First-principles data

monoclinic vanadium(IV) sulfate (V(SO4)2) in C2/m by r²SCAN+U+rVV10 → mean phonon frequency (V) 298 cm-1, mean phonon frequency (S) 645 cm-1, mean phonon frequency (O) 515 cm-1